Computed values

## half-Heusler TbPtSb
r²SCAN results
mean Bader charge (Tb): 1.65 e
mean Bader charge (Pt): -1.41 e
mean Bader charge (Sb): -0.24 e

## InSnS$_{2}$Br (P2$_{1}$/m)
r²SCAN+rVV10 results
field gradient Vzz (Br): 34.1 ×10²¹ V/m²
field gradient's asymmetry (Br): 0.07
quadrupole coupling size (Br): 255 MHz
highest NQR line (Br): 127 MHz

## Mg$_{6}$In$_{5}$Sb (P2/m)
r²SCAN results
states at the Fermi level: 0.38 per eV per atom

## Y6MgAl5 (Cmmm)
r²SCAN results
energy of formation: -0.4 eV per atom